Calculated properties

Compound & Space group & System & Method & Result \\
\hline
Al3PdCo2 & P-3m1, no. 164 & - & LDA & net magnetization 0.00 μB/atom \\
Ir5Re & Cmmm, no. 65 & (001) biaxial strain, ε = +1.5% & LDA & density of states within about 0.2 eV of the Fermi energy 0.798 states/eV per atom; strain energy 12.26 meV per atom; mean biaxial stress (tension positive) 9.218 GPa \\